Formula; Symmetry; System; Functional; Remark; Substitution energy [eV]
BaRhF6 (barium rhodium fluoride); R-3m; substitutional Cl impurity at the F site, 1/18 substitution; r2SCAN; doubtful: the reference from which the result counts may be unsound; 1.80